Task: estimate the r2SCAN meta-GGA result for Cu at the Ga position (CuGa) (4-fold site) in tetragonal Ca<sub>2</sub>ZnGa<sub>3</sub>Al<sub>4</sub> in P-4m2 (1 in every 12 substituted).
Answer: unit-cell edge length a 4.211 Å, unit-cell edge length c 11.01 Å, mean distance between the dopant and its 4 nearest neighbours 2.455 Å and lattice volume change on a per-atom basis -1.089 %

Experimentally, CeSF (P4/nmm) has a = 4 Å (PbFCl type, X-ray powder diffraction) and a density of 5.62 g/cm³ (tetragonal PbFCl type, 298 K, directly measured, not X-ray).
Task: estimate the DFT (PBEsol) result for tetragonal CeSF (cerium fluorosulfide) in P4/nmm.
Answer: unit-cell edge length a 3.886 Å, unit-cell edge length c 6.899 Å, density ρ 6.093 g/cc, average nearest-neighbor distance ⟨d<sub>NN</sub>⟩ 2.636 Å and smallest interatomic separation 2.530 Å

Task: estimate the DFT (PBEsol) result for La substituting for Ba in Ba2Au4Ga3Sb in C222 (1 in 6).
Answer: unit-cell edge length a 6.579 Å, b-axis length 6.589 Å, unit-cell edge length c 10.52 Å, mean distance between the dopant and its 18 nearest neighbours 3.532 Å and lattice volume change on a per-atom basis -1.365 %

Q: What does r2SCAN meta-GGA give for Cd at the In position (CdIn) in monoclinic Ti<sub>5</sub>In<sub>2</sub> in C2/m (1 in every 8 substituted)?
A: The unit-cell edge length a is 9.796 Å, the b-axis length is 3.918 Å, the unit-cell edge length c is 6.657 Å, the mean distance between the dopant and its 12 nearest neighbours is 2.964 Å and the lattice volume change on a per-atom basis is -0.231 %.

Q: What does r2SCAN meta-GGA give for tetragonal Ru<sub>4</sub>Al in I4/m?
A: The unit-cell edge length a is 6.021 Å, the unit-cell edge length c is 3.776 Å, the density ρ is 10.46 g/cc, the average nearest-neighbor distance ⟨d<sub>NN</sub>⟩ is 2.648 Å and the Al–neighbour distance averaged over the 12 closest atoms is 2.694 Å.

Q: What does r2SCAN meta-GGA give for P at the Se position (PSe) in orthorhombic Cs<sub>2</sub>MnSe<sub>2</sub> in Ibam (1 in every 12 substituted) (remark: not the ground state)?
A: The unit-cell edge length a is 7.578 Å, the b-axis length is 14.48 Å, the unit-cell edge length c is 6.759 Å, the mean distance between the dopant and its 2 nearest neighbours is 2.397 Å and the lattice volume change on a per-atom basis is -0.452 %.

Task: estimate the r2SCAN meta-GGA result for Sr at the Rb position (SrRb) in cubic Rb<sub>2</sub>KCoH<sub>6</sub> in Fm-3m (1 in every 8 substituted).
Answer: unit-cell edge length a 8.304 Å, mean distance between the dopant and its 12 nearest neighbours 2.784 Å and lattice volume change on a per-atom basis -1.978 %

Q: What does r2SCAN meta-GGA give for Br at the O position (BrO) (next to 6 Ba) in tetragonal Ba<sub>3</sub>SiO<sub>5</sub> (tribarium silicate) in I4/mcm (1 in every 20 substituted)?
A: The unit-cell edge length a is 7.436 Å, the unit-cell edge length c is 11.40 Å, the mean distance between the dopant and its 6 nearest neighbours is 3.046 Å and the lattice volume change on a per-atom basis is 4.961 %.